Calculated properties

Crystal & Space group & Case & Functional & Remark & Result \\
\hline
the gas-phase silylation NiCl2 + SiHCl3 → Ni(SiCl3)Cl + HCl & - & - & CCSD(T)//ωB97X-D3(BJ) & not checked against measurements; its basis overbinds saddles with such heavy atoms, so the barrier is probably too low & transition-state enthalpy relative to the separated reactants at 298 K for the triplet pathway 113.9 kJ mol⁻¹ \\
2H-AlN & - & vacancy–Be defect pair (V$_{\mathrm{Al}}$–Be$_{\mathrm{Al}}$), charge -1, spin 3/2, about Cs symmetry, nucleus: N with 3 Al at 1.87 Å, 3.44 Å from the atom with the most spin & HSE06 & a state with opposed spins is lower; the ground state is unsure & nitrogen-14 hyperfine interaction tensor eigenvalue closest to zero -1.66 MHz; ¹⁴N A-tensor eigenvalue of intermediate magnitude -1.76 MHz; principal ¹⁴N hyperfine coupling constant of largest magnitude 33.3 MHz; core polarisation term of the ¹⁴N isotropic HFCC -11.6 MHz \\
Si(100)-(2×1), with one H on each dimer atom & - & recoil ejection of SiH from the surface, kick 50° from the outward normal at a random open azimuth to the group SiH as a whole, which has 3 Si-Si bonds to the surface and whose Si lies 1.39 Å below the highest atom, 1.18 nm² cell at 0 K & r²SCAN molecular dynamics & not checked against measurements & outward translational energy of desorbed SiH$_2$ (estimated, 10.14 eV recoil) 0.03 eV; outward translational energy of desorbed SiH (estimated, 10.7 eV recoil) 0.05 eV; outward translational energy of desorbed SiH (estimated, 11.31 eV recoil) 0.53 eV; outward translational energy of desorbed SiH$_2$ (estimated, 14.12 eV recoil) 0.92 eV; outward translational energy of desorbed SiH$_2$ (estimated, 15.93 eV recoil) 1.42 eV \\
Zr diffusion along the Σ5 (310)[001] symmetric tilt grain boundary in bcc Mo & - & - & r2SCAN & this method missed its lab check & Q along [1-30] (formation + migration) 3.75 eV \\
rutile SnO$_2$ & P4$_2$/mnm, tetragonal & Pd substituting for Sn (Pd$_{\mathrm{Sn}}$), most stable geometry for each charge state & DD-r²SCAN & the supercell may bias an open shell's anisotropy; not checked against measurements & lowest principal value of the elastic dipole tensor for q = -1, E$_F$ = E$_{VBM}$ (positive = expansive) -2.1 eV; intermediate principal value of the elastic dipole tensor (positive = expansive) for charge state -1, Fermi level at the VBM -1.2 eV; highest principal component of the elastic dipole tensor, P$_{max}$ (charge state -1, Fermi level at the valence band maximum, positive for expansion of the host) 5.2 eV \\
bare RuO2(110) & - & ordered monolayer of the carboxylic acid C9H18O2 (R-COOH → RCOO* + H*, R = octyl, H* on a surface anion), 5.1 molecules per nm², 2 per cell & rev-vdW-DF2 & not checked against measurements; r2SCAN+rVV10's magnetism here may be an artefact; not every molecule is bonded to the surface; protons moved, so the layer isn't quite the equation's product; without spin, though the layer may be magnetic & reaction energy per molecule relative to the uncoated surface and gas-phase molecules (negative = favorable) -2.40 eV; SAM formation energy per area vs the unfunctionalized surface and gas-phase precursor (favorable when negative) -12.3 eV/nm² \\
hydroxylated m-HfO$_2$(-111) slab carrying 2.3 terminal OH and 2.3 bridging OH groups per square nanometre & - & reaction OH* + NH3 → NH2* + H2O (surface group's replacement), 1.31 nm² supercell & r²SCAN+rVV10 & - & μ$_{after}$ − μ$_{before}$ for the surface in this step (per cell, outward component, without any gaseous product) 0.19 e Å \\
free-standing α-Al$_2$O$_3$(0001) thin film (corundum, R-3c, 7 cation layers) & - & indexed on a 4.8 × 4.8 × 13.0 Å cell, 2×2 supercell, clean, 1 La substituting for Al per 78 Å² cell in the second cation layer & r²SCAN+rVV10 & not checked against measurements; the k-mesh can miss a band edge & ionization energy of the surface near the dopants 4.71 eV; ionization potential on the side away from the dopants 5.75 eV; electron affinity χ on the dopant side 0.77 eV; far-side electron affinity 1.81 eV; theoretical band-gap energy (counting any surface states) 3.94 eV \\
A-type La$_2$O$_3$ & - & Bi substituting for La (Bi$_{\mathrm{La}}$), total magnetic moment 1 μB for q = +1 and 0 μB for q = 0 & r2SCAN & one charge is never the lowest (negative U); from an extrapolated curve; such values missed their lab check & lattice relaxation energy in charge state +1, starting from the relaxed structure of charge state 0 0.63 eV; Huang-Rhys parameter for charge state +1, from the relaxed geometry of charge state 0 15 \\
(-111)-oriented monoclinic ZrO$_2$ after surface hydroxylation (4.5 × 10¹⁴ OH/cm² in bridging sites) & - & O atom (bonded to H and P; donating an H bond to O; one of 2 alike) of intact adsorbed BuPO3H2, surface concentration Γ = 0.75 nm⁻² & PBEsol ΔSCF on r²SCAN+rVV10 geometries & its lab check passed, but had no case like this; at best metastable, as a reacted form is lower & O 1s core-level binding energy (CLBE, from the surface's pre-adsorption vacuum level, aligned to one measured peak) 537.28 eV; ΔBE(O 1s) vs. the substrate peak 2.45 eV \\
a-InGaZnO (In:Ga:Zn = 1:1:2) & - & Ga atom (bonded to 5 O; 3.56 Å from the defect) at interstitial H (charge -1; as H on metal; nearest metals Zn at 1.7 Å, Ga at 1.7 Å, Zn at 2.6 Å, Ga at 3.2 Å and In at 3.3 Å) & LAK on r²SCAN geometries & such values missed their lab check; a learned potential made the glass; usually not the lowest form at this charge; includes a lasting rearrangement of the glass & ⁷¹Ga quadrupole coupling constant (C_Q) -3.8 MHz \\
a-InGaZnO (In:Ga:Zn = 5:1:6) & - & O atom (neighbours Ga at 1.94 Å (which has 5 O), In at 2.04 Å (6 O), In at 2.09 Å (5 O); 2.55 Å from the defect) at interstitial H (charge -1; as H on metal; nearest metals In at 1.8 Å, In at 1.9 Å, In at 2.8 Å, Ga at 3.1 Å and In at 3.5 Å) & r2SCAN & not checked against measurements; a learned potential made the glass; usually not the lowest form at this charge; includes a lasting rearrangement of the glass; without the cell's charged background, about 0.2 eV higher per unit of positive charge; with the core hole its sign may differ & initial-state ΔBE(O 1s) vs. the O mean in the defect-free film -0.87 eV; ΔE$_B$(O 1s, initial state) with respect to the same site in the defect-free cell -1.27 eV \\